[HSE06] tetragonal Ag2CuNTe4 in #82: calculated band gap = 0.00 eV